DFT results

At the PET-OMat-S (machine-learned potential) level, Ru2NiAg (R-3m) shows a cell volume per atom of 14.0 Å³/atom.